First-principles data

| Formula | System | Theory | Remark | Result |
|---|---|---|---|---|
| reaction Rh(EtCp)(chd)* + O* → Rh(EtCp)* + cyclo[CH(O)CHCH2CH2CHCH]* on Rh(211) precovered with 7.9 O per nm² | 1.78 nm² cell, chd: 1,3-cyclohexadiene | rev-vdW-DF2 | the barrier may be too high, as the path starts above the reactants' lowest state; the layer rearranges into a higher form than its reference, and a lower one may exist; the barrier may be too low, as DFT didn't follow the whole path; DFT didn't follow the whole path | length of the breaking Rh-C bond in the transition state 2.08 Å; C-O separation at the saddle point for the nascent bond 2.13 Å; ν‡ (magnitude of the imaginary frequency, fixed slab) 174 cm⁻¹; q<sub>Bader</sub>(ads) at the TS -0.20 e; ZPE difference between transition state and initial state -0.10 eV |
| surface Rh(CH<sub>2</sub>CHCH<sub>2</sub>)(CO)<sub>2</sub> splitting into Rh(CH<sub>2</sub>CHCH<sub>2</sub>)(CO) and CO, all adsorbed, on Al/Rh-terminated RhAl(110) precovered with 5.9 CH<sub>3</sub> per nm² | 1.01 nm² surface supercell | rev-vdW-DF2 | the saddle has no imaginary mode on a rigid slab | length of the breaking Rh-C bond in the transition state 2.87 Å; q<sub>Bader</sub>(ads) at the TS -0.83 e; ZPE difference between transition state and initial state -0.01 eV |